DFT results

## CHf2N3Zr2(11-20) (R3m), d_slab = 4.8 Å
DFT-PBEsol results
work function φ: 3.4 eV

## NbW2SiGe5 (Cm), (010) surface, 7.0 Å film
DFT-PBE results
work function φ: 4.3 eV

## Nb2TeSSe2, sheet
DFT-HSE06 results
remark: doubtful: this k-mesh is coarse for a metal
work function φ: 4.9 eV

## AlRu2Ta(110) (P4/mmm), d_slab = 6.6 Å
DFT-PBE results
work function φ: 4.7 eV

## CGeSi2(11-20) (R3m), d_slab = 8.5 Å
PBE+D3(BJ) results
work function φ: 4.6 eV

## MoSTe (R3m), nanosheet, number of layers: 2
rev-vdW-DF2 results
remark: doubtful
work function φ: 6.1 eV

## Cu2Zn(100) (C2/m), d_slab = 11.8 Å
DFT-PBE results
work function φ: 4.3 eV

## AgLi2Sn2, thin (001)-oriented layer, thickness: approx. 10 Å, indexing: ordered cell, substitution: Cd for outermost Li
DFT (LDA) results
work function φ: 4.6 eV